Formula; Symmetry; System; Functional; Remark; Highest zone-center phonon [cm-1]
PdTa; P4/nmm, No. 129; under biaxial strain of -3% in the (001) plane; PET-OMat-S (machine-learned potential); without LO-TO splitting; 207
ScAgCuCd; F-43m; on the lattice of ScAgCuIn; DFT-PBEsol; without LO-TO splitting; 214